Simulation summary

| crystal | symmetry | case | theory | remark | equilibrium activation energy Q for diffusion via Os vacancies in the Os-rich limit, measured from its lowest-energy site [eV] | Os-rich equilibrium activation enthalpy of diffusion via V_Al, with its most stable site as the zero of energy [eV] | Al-rich equilibrium activation enthalpy of diffusion via V_Os, with its most stable site as the zero of energy [eV] | equilibrium activation energy Q for diffusion via Al vacancies in the Al-rich limit, measured from its lowest-energy site [eV] |
|---|---|---|---|---|---|---|---|---|
| AlOs | Pm-3m | V solute, chemical potentials bounded by the elemental phases or spontaneous vacancy formation, competing compounds not considered | RPBE on r2SCAN geometries | the same calculation in r2SCAN missed its lab check; this route is in doubt | 4.90 | 6.40 | 2.73 | 7.13 |